Computed values

- B2 ruthenium aluminide [Pm$\bar{3}$m], yttrium substituting for aluminum (YAl): r²SCAN (remark: not checked against measurements) diagonal component of the isotropic elastic dipole tensor, P$_{11}$ = P$_{22}$ = P$_{33}$ (positive for lattice expansion) 16.9 eV
- cubic boron nitride, nickel substituting for boron (NiB), energetically preferred configuration in each charge state: HSE (remark: not checked against measurements) one third of the trace of the isotropic elastic dipole tensor, Tr(P)/3, in the 0 charge state (positive if the defect expands the lattice) 21.5 eV
- diamond cubic Si [Fd-3m], Ru on Si's site, in its lowest form at each charge: HSE one third of the trace of the isotropic elastic dipole tensor, Tr(P)/3, in the 0 charge state (positive if the defect expands the lattice) -1.8 eV
- diamond (carbon), substitutional rhenium impurity (ReC), energetically preferred configuration in each charge state: DD-r2SCAN one third of the trace of the isotropic elastic dipole tensor, Tr(P)/3, in the -1 charge state with the Fermi energy at the valence-band edge (positive if the defect expands the lattice) 43.2 eV
- rock salt zirconium nitride, interstitial fluorine (F$_{\mathrm{i}}$), minimum-energy geometry along the jump path: r²SCAN (remark: not checked against measurements) diagonal component of the isotropic elastic dipole tensor, P$_{11}$ = P$_{22}$ = P$_{33}$ (positive for lattice expansion) 18.3 eV
- β-nickel monoaluminide, ruthenium substituting for aluminum (RuAl): RPBE (remark: not checked against measurements) diagonal component of the isotropic elastic dipole tensor, P$_{11}$ = P$_{22}$ = P$_{33}$ (positive for lattice expansion) 1.4 eV
- diamond-cubic germanium, interstitial hydrogen (H$_{\mathrm{i}}$), energetically preferred configuration in each charge state: DD-r2SCAN one third of the trace of the isotropic elastic dipole tensor, Tr(P)/3, in the -1 charge state with the Fermi energy at the valence-band edge (positive if the defect expands the lattice) 2.1 eV
- rock salt titanium carbide [Fm$\bar{3}$m], chlorine substituting for carbon (ClC): GGA-PBEsol (remark: not checked against measurements) diagonal component of the isotropic elastic dipole tensor, P$_{11}$ = P$_{22}$ = P$_{33}$ (positive for lattice expansion) 16.4 eV
- cubic gallium arsenide, interstitial fluorine (F$_{\mathrm{i}}$), minimum-energy geometry along the jump path: r²SCAN (remark: this method missed its lab check) one third of the trace of the isotropic elastic dipole tensor, Tr(P)/3, in the -1 charge state with the Fermi energy at the valence-band edge (positive if the defect expands the lattice) 2.4 eV
- α-tungsten, substitutional rhodium impurity (RhW): RPBE (remark: the same calculation in PBEsol missed its lab check) diagonal component of the isotropic elastic dipole tensor, P$_{11}$ = P$_{22}$ = P$_{33}$ (positive for lattice expansion) -2.5 eV
- Au [Fm-3m], Cu on Au's site: RPBE (remark: the same calculation in PBEsol missed its lab check) diagonal component of the isotropic elastic dipole tensor, P$_{11}$ = P$_{22}$ = P$_{33}$ (positive for lattice expansion) -3.9 eV
- cubic nickel disilicide [Fm$\bar{3}$m], lithium substituting for nickel (LiNi): r²SCAN (remark: not checked against measurements) diagonal component of the isotropic elastic dipole tensor, P$_{11}$ = P$_{22}$ = P$_{33}$ (positive for lattice expansion) 4.6 eV
- zinc blende gallium phosphide, interstitial gallium (Ga$_{\mathrm{i}}$), energetically preferred configuration in each charge state: DD-r2SCAN (remark: not checked against measurements) one third of the trace of the isotropic elastic dipole tensor, Tr(P)/3, in the +2 charge state with the Fermi energy at the valence-band edge (positive if the defect expands the lattice) 12.3 eV
- 3C-silicon carbide [F$\bar{4}$3m], nickel substituting for silicon (NiSi), energetically preferred configuration in each charge state: HSE (remark: not checked against measurements) one third of the trace of the isotropic elastic dipole tensor, Tr(P)/3, in the -1 charge state with the Fermi energy at the valence-band edge (positive if the defect expands the lattice) 4.4 eV
- cubic aluminum [Fm$\bar{3}$m], substitutional cobalt impurity (CoAl): r²SCAN (remark: the same calculation in PBEsol missed its lab check) diagonal component of the isotropic elastic dipole tensor, P$_{11}$ = P$_{22}$ = P$_{33}$ (positive for lattice expansion) -6.4 eV
- θ-copper dialuminide [I4/mcm], copper monovacancy (VCu): GGA-PBEsol (remark: not checked against measurements) diagonal component of the isotropic elastic dipole tensor, P$_{11}$ = P$_{22}$ = P$_{33}$ (positive for lattice expansion) -3.9 eV
- Co [Fm-3m], Pd on Co's site: GGA-PBEsol (remark: the same calculation in RPBE missed its lab check) diagonal component of the isotropic elastic dipole tensor, P$_{11}$ = P$_{22}$ = P$_{33}$ (positive for lattice expansion) 7.3 eV
- face-centered cubic platinum, substitutional tantalum impurity (TaPt): GGA-PBEsol (remark: this method missed its lab check) diagonal component of the isotropic elastic dipole tensor, P$_{11}$ = P$_{22}$ = P$_{33}$ (positive for lattice expansion) 2.9 eV
- zinc blende ZnS [F$\bar{4}$3m], interstitial oxygen (O$_{\mathrm{i}}$), minimum-energy geometry along the jump path: r²SCAN (remark: not checked against measurements) one third of the trace of the isotropic elastic dipole tensor, Tr(P)/3, in the -2 charge state with the Fermi energy at the valence-band edge (positive if the defect expands the lattice) 5.4 eV
- cubic calcium fluoride, interstitial copper (Cu$_{\mathrm{i}}$), minimum-energy geometry along the jump path: GGA-PBEsol (remark: not checked against measurements) one third of the trace of the isotropic elastic dipole tensor, Tr(P)/3, in the +1 charge state with the Fermi energy at the valence-band edge (positive if the defect expands the lattice) 4.5 eV
- zinc-blende SiGe [F-43m], Mn on Si's site, an ordered alloy, in its lowest form at each charge: HSE (remark: not checked against measurements) one third of the trace of the isotropic elastic dipole tensor, Tr(P)/3, in the -2 charge state with the Fermi energy at the valence-band edge (positive if the defect expands the lattice) 4.7 eV
- MgO [Fm-3m], vacancy of O, in its lowest form at each charge: r²SCAN (remark: not checked against measurements) one third of the trace of the isotropic elastic dipole tensor, Tr(P)/3, in the +2 charge state with the Fermi energy at the valence-band edge (positive if the defect expands the lattice) 6.7 eV
- fluorite-type cobalt disilicide [Fm$\bar{3}$m], nickel substituting for cobalt (NiCo): r²SCAN (remark: not checked against measurements) diagonal component of the isotropic elastic dipole tensor, P$_{11}$ = P$_{22}$ = P$_{33}$ (positive for lattice expansion) 0.9 eV
- face-centered cubic silver, substitutional zirconium impurity (ZrAg): RPBE (remark: the same calculation in PBEsol missed its lab check) diagonal component of the isotropic elastic dipole tensor, P$_{11}$ = P$_{22}$ = P$_{33}$ (positive for lattice expansion) 1.5 eV